First-principles data

- scandium in aluminum at +1 GPa and 520 °C: LDA (remark: positive pressure is hydrostatic tension) exchange barrier 0.799 eV, attempt frequency 6.40 THz, activation energy of the solute's diffusion 1.56 eV, log10 of the solute's D in cm²/s -11.46
- cadmium in copper at −0.8 GPa and 415 °C: PBEsol (remark: positive pressure is hydrostatic tension) exchange barrier 0.451 eV